Simulation summary

LDA gives a (110) surface slab of copper (about 8 Å thick, with Au for the outermost Cu) a vacuum work function of 5.35 eV.